Computed values

crystal	space group	system	method	remark	substitutional energy [eV]
Co-Al compound Co4Al13	Pnnm	Ga(Al) (site 8 of 15), 1 in 78	r2SCAN meta-GGA	-	0.36
Mn2B (manganese boride)	I4/mcm	Co(Mn), 1 in 16	HSE06 hybrid DFT	doubtful: it includes the strain energy of another functional's geometry	-11.36
MgCd2Hg4Te7 (magnesium cadmium mercury telluride)	P1	In(Cd) (site 2 of 2), 1 in 4	r2SCAN+SOC	doubtful: it includes the strain energy of another functional's geometry	0.73
InGaZnO4 (indium gallium zinc oxide)	R3m	Zr(Zn), 1 in 7	r2SCAN meta-GGA	doubtful	-2.30
Mg-Sc-Cu compound MgScCu2	Fm-3m	Sn(Mg), 1 in 8	SOGGA	-	-1.18
L21 Co2FeSi	-	W(Si), 1 in 8	SevenNet-0 (machine-learned potential)	-	1.91
Ba2MgAu4Si3 (barium magnesium gold silicide)	P-4m2	As(Si) (4-fold site), 1 in 12	SevenNet-l3i5 (machine-learned potential)	-	-0.49
monoclinic AlNbO4	-	Au(Nb), 1 in 6	AM05	doubtful: it includes the strain energy of another functional's geometry	12.12